First-principles data

F at the Σ11 (113)[1-10] symmetric tilt grain boundary in fcc Ir, 1.17 solute atoms per nm² | DFT-PBEsol (remark: the same calculation in r2SCAN missed its lab check) | segregation energy from its most stable site in bulk Ir (negative if bound) (most stable site): -1.09 eV